First-principles data

CsYS₂O₈ [P-3m1] by PBEsol -> electron effective mass 0.84 m_e
Sc₂GaN₃ [C2/m] by r2SCAN+D3(BJ)-ATM -> theoretical band gap 0.98 eV
CaNi₂AgZn₂ [P-3m1] by SevenNet-l3i5 (machine-learned potential) (remark: without LO-TO splitting) -> highest zone-center phonon 212 cm-1
CdInPTe [R3m] by SCAN+rVV10 (remark: doubtful: the gap is so narrow that the bands may be crossed or inverted) -> theoretical band gap 0.12 eV